According to PBEsol+DMFT, tetrataenite (FeNi) (-1.5% uniaxial strain along [100]) has a maximum PM-phase persistent d-shell moment of 2.193 μ_B and a largest instantaneous d-shell magnetic moment of 2.561 μ_B.
At the PBEsol+DMFT level, Mn2FeSn in F-43m shows a maximum PM-phase persistent d-shell moment of 3.481 μ_B and a largest instantaneous d-shell magnetic moment of 3.649 μ_B.
At the PBEsol+DMFT level, Mo in Fddd shows a maximum PM-phase persistent d-shell moment of 0.033 μ_B, a largest instantaneous d-shell magnetic moment of 1.754 μ_B and a quasiparticle mass renormalisation of 1.106.
At the PBEsol+DMFT level, orthorhombic Se$_{2}$Ti in Pbcn, orthorhombic shows a maximum PM-phase persistent d-shell moment of 0.000 μ_B and a largest instantaneous d-shell magnetic moment of 1.451 μ_B.
According to PBEsol+DMFT, tetragonal ordered W$_{0.5}$Mo$_{0.5}$Si$_{2}$ in P4/mmm, tetragonal has a maximum PM-phase persistent d-shell moment of 0.000 μ_B, a largest instantaneous d-shell magnetic moment of 1.662 μ_B and a quasiparticle mass renormalisation of 1.029.
According to PBEsol+DMFT, tetragonal Al$_{5}$PtRu$_{4}$ in P4/mmm, tetragonal (on the lattice of Co4PtAl5) has a maximum PM-phase persistent d-shell moment of 0.090 μ_B, a largest instantaneous d-shell magnetic moment of 1.344 μ_B and a quasiparticle mass renormalisation of 1.131.
According to PBEsol+DMFT, orthorhombic ordered CsNi$_{2}$Se$_{1.5}$S$_{0.5}$ in Amm2, orthorhombic has a maximum PM-phase persistent d-shell moment of 0.275 μ_B, a largest instantaneous d-shell magnetic moment of 1.058 μ_B and a quasiparticle mass renormalisation of 1.703.
According to PBEsol+DMFT, Nb2Co in I4/mcm has a maximum PM-phase persistent d-shell moment of 0.102 μ_B, a largest instantaneous d-shell magnetic moment of 1.746 μ_B and a quasiparticle mass renormalisation of 1.171.